{"formula": "ThPu2Se3", "sg": "C2/m", "xc": "r2SCAN+rVV10", "mean Bader charge (Th) [e]": 1.75, "mean Bader charge (Pu) [e]": 1.36, "mean Bader charge (Se) [e]": -1.49}
{"formula": "Ta2V3Cu", "sg": "P6_3/mmc", "xc": "DFT-r2SCAN", "mean Bader charge (Ta) [e]": 0.40, "mean Bader charge (V) [e]": 0.12, "mean Bader charge (Cu) [e]": -1.15}
{"formula": "KLi6IrO6", "sg": "R-3m", "xc": "DFT-r2SCAN", "mean Bader charge (K) [e]": 0.81, "mean Bader charge (Li) [e]": 0.88, "mean Bader charge (Ir) [e]": 2.00, "mean Bader charge (O) [e]": -1.35}
{"formula": "InGa3", "sg": "Fm-3m", "xc": "DFT-r2SCAN", "mean Bader charge (In) [e]": 0.16, "mean Bader charge (Ga) [e]": -0.05}